At the hybrid DFT (HSE06) level, the Mg-B pair (Mg_Ga–B_Ga) in wurtzite gallium nitride (space group P6_3mc, #186) (charge 0, spin 1/2, about C1 symmetry, nucleus: N with 3 Ga at 1.93 to 1.94 Å, with the most spin) shows an a_iso(¹⁴N) of 31.8 MHz, a nitrogen-14 anisotropic hyperfine parameter (A∥ − a)/2 of 37.9 MHz, a CQ(¹⁴N) of 4.55 MHz, an electric field gradient asymmetry parameter of 0.05, a net unpaired spin inside the atomic Voronoi polyhedron of 0.833 electrons and a local s-channel spin population (PAW-sphere projection) of 0.022 electrons.